First-principles data

amorphous InGaZnO4 (cooled at 3 K/ps), In atom (neighbours O at 2.11, 2.14, 2.14, 2.20 and 2.22 Å; nearest metal Zn at 2.99 Å; 5.42 Å from the defect) at an O vacancy (charge +1; the missing O was bonded to 1 In, 1 Ga and 2 Zn; nearest metals Zn at 1.9 Å, Ga at 2.0 Å, In at 2.5 Å, Zn at 2.9 Å and Ga at 3.7 Å) by LAK on r2SCAN geometries (remark: a learned potential made the glass; this form is never the stable one in HSE06) -> s contribution to the local spin moment in the PAW sphere 0.003 electrons, np↑ − np↓ within the atomic PAW sphere 0.001 electrons, on-site d spin population (PAW sphere) 0.001 electrons